compound; case; method; mean Bader charge on Sc atoms [e]; mean Bader charge on Zr atoms [e]; mean Bader charge on O atoms [e]; mean Bader charge on Cl atoms [e]
antipolar orthorhombic (Pbca) ZrO2 with Sc on 3.12% of the cation sites and Cl on 1.56% of the anion sites; stress-free, one quasi-random Zr31ScO63Cl cell; r2SCAN+rVV10; 2.07; 2.69; -1.34; -0.69